First-principles data

Within r2SCAN on HSE06 geometries, the (Ag_Zn–V_O) defect complex in B4 ZnO (charge 0, spin 1/2, about Cs symmetry, nucleus: Zn with 3 O at 1.93 to 1.94 Å, 2.79 Å from the atom with the most spin) (remark: this charge is never the stable one; the isotropic part lacks core polarization) is found to have a ⁶⁷Zn isotropic hyperfine interaction A_iso of 41.7 MHz and a b(⁶⁷Zn) (hyperfine convention A∥ = a + 2b) of 5.71 MHz.